DFT results

gas-phase dissociation ZrCpMe⁻ → ZrCp + CH3⁻ | ωB97M-V//ωB97X-D3(BJ) (remark: not checked against measurements; a ground state's spin is unsure) | dissociation energy D_0 3.44 eV
gas-phase dissociation HfCpH3⁺ (rearranged) → HfCpH2⁺ + H | ωB97M-V//ωB97X-D3(BJ) (remark: not checked against measurements) | dissociation energy D_0 1.72 eV
the gas-phase dissociation SiOI2⁻ → SiOI + I⁻ | ωB97M-V//ωB97X-D3(BJ) (remark: not checked against measurements) | dissociation energy D_0 1.86 eV
the gas-phase dissociation BaCl2⁻ → BaCl⁻ + Cl | ωB97M-V//ωB97X-D3(BJ) (remark: not checked against measurements) | dissociation energy D_0 4.92 eV
the gas-phase dissociation SiH2F2⁻ → SiHF2⁻ + H | ωB97M-V//ωB97X-D3(BJ) (remark: not checked against measurements; the ion is at best metastable) | dissociation energy D_0 1.45 eV
gas-phase dissociation AlMe2I⁻ → AlMe2 + I⁻ | ωB97M-V//ωB97X-D3(BJ) (remark: not checked against measurements) | dissociation energy D_0 1.33 eV
gas-phase dissociation SnCl4(OMe2)⁻ (in loosely held pieces) → SnCl3(OMe2)⁻ (as loosely held pieces) + Cl | ωB97M-V//ωB97X-D3(BJ) (remark: not checked against measurements) | dissociation energy D_0 1.87 eV
gas-phase dissociation MoCpH(CO)3⁺ → MoCp(CO)3 + H⁺ | ωB97M-V//ωB97X-D3(BJ) (remark: not checked against measurements) | dissociation energy D_0 8.87 eV
gas-phase dissociation OSiMe3⁻ → SiMe3⁻ + O, parent molecule: trimethylsiloxyl radical | ωB97M-V//ωB97X-D3(BJ) (remark: not checked against measurements) | dissociation energy D_0 7.03 eV
gas-phase dissociation Zr(NMe2)(OH)2⁺ → Zr(OH)2 + NMe2⁺ | ωB97M-V//ωB97X-D3(BJ) (remark: not checked against measurements; a ground state's spin is unsure; the ion is taken intact, though it has a lower isomer) | dissociation energy D_0 7.01 eV
the gas-phase dissociation SnF4(py)⁻ → SnF3(py)⁻ (as loosely held pieces) + F, py: pyridine | ωB97M-V//ωB97X-D3(BJ) (remark: not checked against measurements) | dissociation energy D_0 2.63 eV
the gas-phase dissociation MoCl2(OMe)⁺ → MoCl(OMe)⁺ + Cl | ωB97M-V//ωB97X-D3(BJ) (remark: not checked against measurements) | dissociation energy D_0 3.61 eV
gas-phase dissociation CuCp(CO)⁻ → CuCp⁻ + CO | ωB97M-V//ωB97X-D3(BJ) (remark: not checked against measurements; a structure keeps a stray imaginary mode; the ion is at best metastable) | dissociation energy D_0 0.90 eV
the gas-phase dissociation Nb(NMe2)4⁻ → Nb(NMe2)3⁻ + NMe2 | ωB97M-V//ωB97X-D3(BJ) (remark: not checked against measurements; a ground state's spin is unsure; the ion is at best metastable) | dissociation energy D_0 3.11 eV
gas-phase elimination of an atomic fluorine anion from TaF5(NH3)⁻ to leave TaF4(NH3) | ωB97M-V//ωB97X-D3(BJ) (remark: not checked against measurements) | dissociation energy D_0 3.39 eV
gas-phase dissociation Ti(NMe2)2(OH)2⁻ → Ti(NMe2)(OH)2⁻ + NMe2 | ωB97M-V//ωB97X-D3(BJ) (remark: not checked against measurements; a ground state's spin is unsure) | dissociation energy D_0 3.34 eV